[rev-vdW-DF2] bare Cu2O(111), ordered monolayer of the phosphonic acid C6H6F9O3P (R-PO(OH)2 → RPO3H* + H*, R = 1H,1H,2H,2H-perfluorohexyl, H* on a surface anion), 1.61 molecules per nm², 1 per cell (remark: not checked against measurements; a non-stoichiometric surface may be more stable; protons moved, so the layer isn't quite the equation's product; includes a rearrangement of the surface): reaction energy per molecule (from the uncoated surface and the gas, negative if favourable) = -2.65 eV, reaction energy per area (from the uncoated surface and the gas, negative if favourable) = -4.3 eV/nm²
[r2SCAN+rVV10 on rev-vdW-DF2 geometries] bare Cu(111) surface, ordered monolayer of the alcohol C18H38O (R-OH → RO* + ½ H2, R = octadecyl), 4.55 molecules per nm², 1 per cell (remark: not checked against measurements): reaction energy per molecule (from the uncoated surface and the gas, negative if favourable) = -1.89 eV, work function of the uncoated surface = 4.94 eV
[optB88-vdW on rev-vdW-DF2 geometries] bare Ru(0001) surface, ordered monolayer of the thiol C12H23F3S (R-SH → RS* + ½ H2, R = 12,12,12-trifluorododecyl), 3.17 molecules per nm², 1 per cell (remark: not checked against measurements): reaction energy per molecule (from the uncoated surface and the gas, negative if favourable) = -3.52 eV
[r2SCAN+rVV10 on rev-vdW-DF2 geometries] clean α-Al2O3(0001) surface, ordered monolayer of the carboxylic acid C9H18O2 (R-COOH → RCOO* + H*, R = octyl, H* on a surface anion), 2.56 molecules per nm², 1 per cell (remark: not checked against measurements): reaction energy per molecule (from the uncoated surface and the gas, negative if favourable) = -2.78 eV
[optB88-vdW on rev-vdW-DF2 geometries] clean anatase TiO2(101) surface, ordered monolayer of the thiol C11H24OS (R-SH → RS* + H*, R = 11-hydroxyundecyl, H* on a surface anion), 3.45 molecules per nm², 2 per cell (remark: not checked against measurements; protons moved, so the layer isn't quite the equation's product): reaction energy per molecule (from the uncoated surface and the gas, negative if favourable) = -2.11 eV
[optB88-vdW on rev-vdW-DF2 geometries] adsorbate-free monoclinic HfO2(001) surface, ordered monolayer of the sulfonic acid C8H18O3S (R-SO3H → RSO3* + H*, R = octyl, H* on a surface anion), 3.79 molecules per nm², 1 per cell (remark: not checked against measurements): reaction energy per molecule (from the uncoated surface and the gas, negative if favourable) = -3.85 eV
[BEEF-vdW on rev-vdW-DF2 geometries] bare Rh(111) surface, ordered monolayer of the thiol C12H26S (R-SH → RS* + ½ H2, R = dodecyl), 4.02 molecules per nm², 1 per cell (remark: not checked against measurements): reaction energy per molecule (from the uncoated surface and the gas, negative if favourable) = -2.28 eV, work function of the uncoated surface = 5.36 eV
[r2SCAN+rVV10 on rev-vdW-DF2 geometries] bare Ta(110) surface, ordered monolayer of the phosphonic acid C4H11O3P (R-PO(OH)2 → RPO3H* + ½ H2, R = butyl), 5.21 molecules per nm², 2 per cell (remark: not checked against measurements; a proton has passed between the heads, so the equation gives their average form): reaction energy per molecule (from the uncoated surface and the gas, negative if favourable) = -3.34 eV